* low-density non-crystalline InGaZnO₄ (mass density 5.53 g/cm³), O atom (bonded to 3 Ga; 2.81 Å from the defect) at an O vacancy holding one H (charge +1; as H on metal; the missing O was bonded to 1 In, 1 Ga and 2 Zn; nearest metals Ga at 1.9 Å, Zn at 2.0 Å, In at 2.3 Å, Zn at 2.6 Å and Ga at 3.5 Å): LAK on r²SCAN geometries (remark: such values missed their lab check; a learned potential made the glass) NQCC C_Q for ¹⁷O 4.45 MHz